At the HSE06 level, Zn-on-Hf substitutional defect near the amorphous HfO₂/amorphous InGa₃Zn₂O₈ heterointerface (site in the amorphous HfO₂ film, 0.9 Å off interface 2, CN = 6 (O)) (remark: one site in one model; the glass itself may hold the carrier; includes a wider rearrangement of the stack; involves a charge at which the stack's own anions bond to each other; not converged with the cell's size; this method missed its lab check) shows a thermodynamic transition level ε(+2/0) relative to the valence band maximum of amorphous InGa₃Zn₂O₈ of 0.70 eV, an Ec − E(+2/0), amorphous InGa₃Zn₂O₈ of 2.16 eV, a thermodynamic transition level ε(+2/0) relative to the valence band maximum of amorphous HfO₂ of 0.63 eV and an Ec − E(+2/0), amorphous HfO₂ of 4.93 eV. At the r2SCAN level, carbon substituting for oxygen together with added hydrogen near the amorphous Al₂O₃/amorphous InGa₃Zn₂O₈ interface (1.8 Å from interface 1 on the amorphous InGa₃Zn₂O₈ side) (remark: one site in one model; one charge is only metastable; the passivant doesn't stay bonded at the defect; includes a wider rearrangement of the stack; an unsure charge correction; its depth differs with its charge; the same calculation in HSE06 missed its lab check) shows a thermodynamic transition level ε(+5/+4) relative to the valence band maximum of amorphous InGa₃Zn₂O₈ of 3.27 eV and a thermodynamic transition level ε(+3/+2) relative to the valence band maximum of amorphous InGa₃Zn₂O₈ of 2.87 eV.